[LAK with a full core hole on r2SCAN geometries] low-density a-InGaZnO4 (ρ = 4.75 g/cm³), O atom (neighbours Ga at 1.86 Å (which has 4 O), Ga at 1.95 Å (4 O), In at 2.05 Å (5 O)), defect-free, quenched sample 1, 1 eV broadening, energy scale calibrated to ZnO's measured peak (remark: such values missed their lab check; a learned potential made the glass): oxygen K-edge photoabsorption onset (defined by σ reaching 0.25 Mb) = 531.94 eV, center of gravity of the O K-edge absorption from 528 to 548 eV = 538.51 eV, energy of the 1st of 2 peaks in the oxygen K-edge X-ray absorption spectrum = 534.3 eV, energy of the 2nd of 2 maxima in the oxygen K-edge X-ray absorption spectrum = 538.2 eV
[RPBE + transition-state theory with r2SCAN vibrations] NiAl (Pm-3m), 0.2 at.% excess Al (remark: the same calculation in r2SCAN missed its lab check on diffusion in compounds; a lower path may exist): activation energy for net-transport (not tracer) diffusion of Ni at 300 °C = 2.42 eV, log10 of the mass-transport (non-tracer) diffusion coefficient of Ni in cm²/s at 100 °C = -34.8, log10 of the mass-transport (non-tracer) diffusion coefficient of Ni in cm²/s at 300 °C = -23.4, log10 of the mass-transport (non-tracer) diffusion coefficient of Ni in cm²/s at 400 °C = -20.2
[DFT-r2SCAN] a-InGaO (In:Ga = 3:1), O atom (bonded to 3 In; 3.08 Å from the defect) at an O vacancy holding one H (charge -1; as H on metal; the missing O was bonded to 1 In and 2 Ga; nearest metals Ga at 1.7 Å, Ga at 1.9 Å, In at 2.0 Å, In at 3.2 Å and Ga at 3.2 Å) (remark: not checked against measurements; a learned potential made the glass; it may ionize in a larger cell; metals trap two of the electrons, and in HSE06 such forms are almost never as stable as charge +1; without the cell's charged background, about 0.2 eV higher per unit of positive charge; with the core hole its sign may differ): initial-state contribution to the O 1s binding energy shift from the average over O atoms in the defect-free film = -0.79 eV, change in the atom's initial-state O 1s binding energy on introducing the defect = -0.10 eV
[harmonic transition-state theory on RPBE//rev-vdW-DF2] reaction Cu(hfac)2* → Cu(hfac)* + hfac* on Al-terminated θ-CuAl2(001) precovered with 3.8 C2H5 per nm², 1.83 nm² cell, hfac: hexafluoroacetylacetonate (remark: the surface itself rearranges; may be too fast, as any rise to the separated fragments isn't counted; further bonds break past the saddle; the reactant is unbound in this method, so this means little): log10 of the rate constant of the forward reaction in s⁻¹ at 200 °C = 8.8, log10 of the rate constant of the forward reaction in s⁻¹ at 300 °C = 9.3, log10 of the rate constant of the forward reaction in s⁻¹ at 400 °C = 9.6
[HSE06 (relaxed in HSE06)] O interstitial in amorphous In-Ga-Zn-O (In:Ga:Zn = 3:1:1), at a site where it rests at charge 0 as a peroxide ion, with O bonded to Ga at 1.95 Å, Zn at 2.14 Å, In at 2.30 Å, and O bonded to Zn at 2.09 Å, In at 2.26 Å, In at 2.43 Å (remark: a learned potential made the glass; not checked against measurements, and a related check on crystals missed; one site in one model; includes a lasting rearrangement of the glass): correlation energy U = -0.84 eV
[transition-state theory on HSE06-D3(BJ)//r2SCAN+rVV10] amorphous Al2O3 with 7.2×10¹⁴ OH/cm², pivalic acid adsorbed, 1.11 nm² cell (remark: not checked against measurements; includes a surface proton's move; one patch of a glass that a learned potential made; the slab has a lower form): Arrhenius parameter Ea of molecular desorption at 250 °C = 1.50 eV, log10 k_des (k_des in s⁻¹) for desorption of the intact molecule at 150 °C = 0.6, log10 k_des (k_des in s⁻¹) for desorption of the intact molecule at 250 °C = 4.1, log10 k_des (k_des in s⁻¹) for desorption of the intact molecule at 350 °C = 6.4, log10 k_des (k_des in s⁻¹) for desorption of the intact molecule at 450 °C = 8.0
[optB88-vdW//rev-vdW-DF2] the reaction cyclo[CH2CH2CH2CHCH2CH2CHCH]* → cod* + H* on Si-terminated IrSi(011) (axes b < a < c), cod: 1,5-cyclooctadiene (remark: the same calculation in rev-vdW-DF2 missed its lab check): activation energy from the adsorbed reactant = 1.18 eV
[r2SCAN+rVV10] (0001) surface of ruthenium carrying 4.0 O per nm² on the terrace, etch step *RuO + *O → RuO2(g) (the Ru is an adatom, and takes O from the terrace), 1.01 nm² cell (remark: not checked against measurements): forward activation energy = 0.46 eV, backward barrier from the adsorbed product state = 0.31 eV